When an Au substitutional on Si (Au_Si) in 4H-SiC (4H polytype, charge -2, spin 1/2, on the hexagonal site of Si, about Cs symmetry, nucleus: C with 3 Si at 1.81 to 1.84 Å and 1 Au at 2.14 Å, 2.14 Å from the atom with the most spin, mean of 2 alike) is calculated with DFT-HSE06, the principal ¹³C hyperfine value (smallest in size) is 6.80 MHz, the principal ¹³C hyperfine value (middle in size) is 7.40 MHz, the principal ¹³C hyperfine value (largest in size) is 75.2 MHz and the core-polarization part of the isotropic ¹³C hyperfine coupling is -26.5 MHz.

When Si on a lattice site adjacent to a C interstitial (Si_C–C_i) in diamond (C) (charge +1, spin 1/2, about Cs symmetry, nucleus: C with 4 C at 1.36 to 1.54 Å, 2.31 Å from the atom with the most spin) is calculated with DFT-HSE06, the principal ¹³C hyperfine value (smallest in size) is 31.2 MHz, the principal ¹³C hyperfine value (middle in size) is 31.7 MHz, the principal ¹³C hyperfine value (largest in size) is 41.5 MHz and the core-polarization part of the isotropic ¹³C hyperfine coupling is -2.28 MHz.